Si vacancy with added H near the interface of SiO2 on the polar faces of 4H-SiC, interface 1 (SiO2 on the silicon face, (0001), of 4H-SiC), 0.7 Å into the 4H-SiC; TASK (remark: one site in one model; a broken-symmetry spin state; the same calculation in HSE06 missed its lab check); transition level above valence band of 4H-SiC (-1/-2): 1.51 eV
a C vacancy near the interface of Al2O3 on 4H-SiC(0001), 1.4 Å into the 4H-SiC from interface 1, the Si face, (0001), of 4H-SiC against Al2O3, at a site bonded to 4 Si; HISS (remark: one site in one model; a metastable level in HSE06; the same calculation in HSE06 missed its lab check); transition level above valence band of 4H-SiC (0/-1): 3.59 eV; transition level above valence band of 4H-SiC (-1/-2): 3.10 eV